bond-switch-generated a-SiO₂ of normal density, reaction Si-O + H2 → Si-H + H-O of one molecule with one Si-O bond, one representative site, d(Si–O) = 1.61 Å, ∠Si–O–Si = 146°, attacked Si bound to 4 O, leaving O to 2 Si by r2SCAN on r2SCAN+rVV10 geometries (remark: the same calculation in r2SCAN+rVV10 missed its lab check on reaction energies; the glass is a bond-switching model) → ΔrE relative to the infinitely separated molecule and glass, negative if exoergic 1.66 eV
bond-breaking step N₂O* → NO* + nitrogen adatom on rhodium (111) with a preadsorbed CH₂CHCH₂ density of 3.0 nm⁻², in-plane cell area 1.01 nm² by optB88-vdW//rev-vdW-DF2 (remark: not checked against measurements) → surface reaction energy ΔE, each adsorbate in its own cell -1.68 eV
reaction Hf(CH3O)(MeCp)* → Hf(MeCp)* + CH3O* on Hf/N-terminated HfN(100) by rev-vdW-DF2 (remark: this method puts whole depositions too far uphill) → surface reaction energy ΔE, each adsorbate in its own cell 1.10 eV
bare Ir(111), reaction Mo(CO)6 → Mo(CO)5* + CO* (dissociative adsorption), 1.02 nm² cell by RPBE//r2SCAN+rVV10 (remark: not checked against measurements) → E_rxn at the most stable site found (product vs. separated reactants) -1.12 eV
decomposition of SiI₃N(C(CH₃)(NCH(CH₃)₂))(CH(CH₃)₂)* into SiI₂N(C(CH₃)(NCH(CH₃)₂))(CH(CH₃)₂)* and I* on the Ni/Si termination of NiSi(010) (b < a < c axis convention) by r2SCAN+rVV10//rev-vdW-DF2 (remark: not checked against measurements; the surface itself rearranges; a lower, chelated state may have been missed) → surface reaction energy ΔE, each adsorbate in its own cell -2.67 eV
reaction Cu(P(CH3)3)(Cp)* → Cu(cyclo[CCHCHCHCH])(P(CH3)3)* + H* on Al/Cu-terminated θ-CuAl2(101) by RPBE//rev-vdW-DF2 (remark: this method puts whole depositions too far uphill; a bond is so stretched that an adsorbate may be little more than its pieces) → surface reaction energy ΔE, each adsorbate in its own cell -0.18 eV
the reaction TiCpCl2* → TiCpCl* + Cl* on Si/Ti-terminated Ti5Si3(0001) by optB88-vdW//rev-vdW-DF2 (remark: this method puts whole depositions too far uphill; the program warned about an electronic state; an adsorbate's ring lies on the surface, and has nearly left its metal) → surface reaction energy ΔE, each adsorbate in its own cell -0.60 eV